Compound; Space group; System; Functional; Remark; Result
orthorhombic Sr2SnS4; Ama2; start: r²SCAN; GW (G₀W₀@r²SCAN); -; calculated band gap 4.18 eV
tetragonal Cd2SnSiAs4; I-4; -; HSEsol; -; net moment 0.00 μB/atom
orthorhombic copper zinc silicon selenide (Cu2ZnSiSe4); Pmn21; -; DFT-r2SCAN; -; volume 21.1 Å³/atom
tetragonal BaMg6Ga2; P4/mmm; -; DFT-r2SCAN; -; "shear modulus 25 GPa; Young's modulus 62 GPa"
tetragonal YSi3; I4/mmm; -; DFT-r2SCAN; -; "shear modulus 54 GPa; Young's modulus 135 GPa"
CaF2-type nickel disilicide; -; iridium dissolved at low concentration; DFT-r2SCAN; -; "heat of solution of Ir -1.89 eV; heat of solution of Ir at saturation -0.11 eV; change of volume by one atom of Ir 6.0 Å³; binding energy of Ir with a vacancy -0.08 eV"
hexagonal AlZr4N3; P63/mmc; -; DFT-r2SCAN; -; "surface energy of the lowest termination of the easiest face at the N-rich limit 1.78 J/m²; work function of the lowest termination of the easiest face at the N-rich limit 3.08 eV"
tetragonal Mg4Rh3Zn; I4/mmm; slab: large; DFT-r2SCAN; −1.83 eV on another face; adsorption energy of OH by r2SCAN -1.47 eV
orthorhombic YNiAl2; Cmcm; (041)-oriented surface, spin-restricted; DFT-r2SCAN; -; surface energy 1.58 J/m2
Ho2Ni3Ir; R-3m; -; DFT-r2SCAN; -; volume 15.4 Å³/atom
dreyerite (bismuth orthovanadate); -; -; r²SCAN+rVV10; -; energy of formation -2.16 eV/atom
tetragonal Y3AsTe2; I4/mmm; -; r²SCAN+rVV10; -; "elongation of the equilibrium shape 1; flatness of the equilibrium shape 1.57; share of the equilibrium shape on its main form of face 56 %; mean surface energy of the equilibrium shape 0.55 J/m²; formation energy of a 5 nm particle -1.532 eV per atom; sphericity of the equilibrium shape 0.79"
orthorhombic LiPd3Si2; Imm2; (011)-oriented surface; DFT-r2SCAN; -; surface energy 1.22 J/m2
tetragonal zirconium germanate (ZrGeO4); I41/a; -; HSE06 with spin-orbit coupling where it matters, over all directions; -; mean electron mass 1.10 m_e
α-zirconium sulphate; -; -; r²SCAN+rVV10; -; bulk modulus 90 GPa
μ-Mo6Co7; -; (0001)-oriented surface; DFT-r2SCAN; -; adsorption energy of Cl by r2SCAN -2.142 eV